First-principles data

HfBr4 adsorbed on Ru(0001), with a quarter layer of O in hcp hollows (2×2), coverage 0.99 per nm², intact
functional: r²SCAN+rVV10
remark: partly dissociated, with a bond stretched by over 18%; a bond of the surface opens
shortest bond from adsorbate Hf to surface Ru: 3.08 Å
shortest bond from adsorbate Br to surface Ru: 2.60 Å
shortest bond from adsorbate Hf to surface O: 1.92 Å
largest change in Br-Hf bond length on adsorption: 0.487 Å